Simulation summary

Q: What does DFT (r2SCAN) give for rhodium incorporated on the zinc sublattice in MgZnO2 in Pmc21, no. 26 (alloy with ordered site occupancies)?
A: The distance between Rh and its nearest neighbor O in the +3 charge state is 1.85 Å, the off-center distance of the Rh dopant, charge state +3 is 0.30 Å, the distance between Rh and its nearest neighbor O in the +2 charge state is 1.94 Å, the off-center distance of the Rh dopant, charge state +2 is 0.32 Å, the distance between Rh and its nearest neighbor O in the +1 charge state is 2.05 Å and the off-center distance of the Rh dopant, charge state +1 is 0.29 Å.

Q: What does DFT (r2SCAN) give for rhodium incorporated on the hafnium sublattice in HfZrO4 in P21, no. 4 (alloy with ordered site occupancies)?
A: The distance between Rh and its nearest neighbor O in the +3 charge state is 1.88 Å, the off-center distance of the Rh dopant, charge state +3 is 0.10 Å, the distance between Rh and its nearest neighbor O in the +2 charge state is 1.86 Å, the off-center distance of the Rh dopant, charge state +2 is 0.33 Å, the distance between Rh and its nearest neighbor O in the -1 charge state is 2.02 Å and the off-center distance of the Rh dopant, charge state -1 is 0.35 Å.